First-principles data

We ran transition-state theory on HSE06-D3(BJ)//r2SCAN+rVV10 on the reaction N-H* + SiMe3(NMe2) → N-SiMe3* + HNMe2 (SiMe3(NMe2) = (dimethylamino)trimethylsilane) on a-Si<sub>3</sub>N<sub>4</sub> with 4.3 NH<sub>2</sub>/nm² and 4.3 NH/nm² (10 Pa gas pressure, 1.16 nm² cell) (remark: r2SCAN+rVV10 missed its lab check on sticking probabilities; its edge-sharing tetrahedra may be unusually reactive; one patch of a glass that a learned potential made; the slab has a lower form) and found that its log10 of the net rate per site in s⁻¹, ignoring competing reactions (150 °C) is -10.2, its log10 of the net rate per site in s⁻¹, ignoring competing reactions (250 °C) is -8.7, its log10 of the net rate per site in s⁻¹, ignoring competing reactions (350 °C) is -7.6 and its log10 of the net rate per site in s⁻¹, ignoring competing reactions (450 °C) is -6.8.